r²SCAN run on lithium orthoniobate (Li3NbO4) in P2/c, no. 13 (remark: the crystal is unstable) finished: energy required to release solid Li2O = 1.05 eV per formula unit
r²SCAN run on LiGaO2 in Pna21 finished: energy required to release solid Li2O = 1.17 eV per formula unit